Simulation summary

compound  case  functional  remark  result
gas-phase dissociative ionization e⁻ + ZnEt2(NMe3) → ZnEt2⁺ + NMe3 + 2 e⁻  -  PBE0-D3(BJ)//ωB97X-D3(BJ)  not checked against measurements  thermochemical threshold at 0 K 8.32 eV
glassy Si$_3$N$_4$  reaction Si-N + H2 → Si-H + H-N of one molecule with one Si-N bond, one typical bond, r = 1.74 Å, θ(Si–N–Si) = 109°/130° to it, nearest neighbors of attacked Si: 4 N, of leaving N: 3 Si  PBE0-D3(BJ) on r²SCAN+rVV10 geometries  barely checked against measurements; a learned potential made the glass; probably about 0.2 eV too low, to judge by coupled cluster on molecules; the attacked bond doesn't fully break  transition-state energy relative to the gas-phase molecule and pristine glass 2.03 eV; activation energy relative to the molecule's lowest-energy state next to the bond 1.50 eV